Q: What does rev-vdW-DF2 give for the band of the bend of CH bonded to two C and Ir (the 6th highest in wavenumber of 8 such; one mode per cell) at the reacting site after the step O-H* + Ir(EtCp)(cod) → O-Ir(cod)* + EtCpH (cod = 1,5-cyclooctadiene) on α-cristobalite SiO2(101) with 4.9 single silanols per nm² (1.6 nm² cell) (remark: not checked against measurements; the product may have lower forms)?
A: The IR intensity per cell with the field normal to the surface is 5.5 km/mol.

Q: What does r2SCAN+rVV10 give for the band of the wag of NH2 bonded to Si (mixed with the bend of SiH bonded to three Si; the higher in wavenumber of 2 such; one mode per cell) at the reacting site after the step N-H* + SiMe3(NMe2) → N-SiMe3* + HNMe2 on fully passivated Si(100)-2×1 with one NH2 on each dimer atom along one side of the row and one H on each along the other (1.2 nm² cell) (remark: not checked against measurements; the product may have lower forms)?
A: The IR intensity per cell with the field normal to the surface is 17 km/mol.